First-principles data

## Zr5Ge2Bi2 [Cmce]
r2SCAN results
mean interband ε″ (800–2500 nm): 36

## TiPd2Pt5 [Pbam]
r2SCAN results
mean interband ε″ (800–2500 nm): 74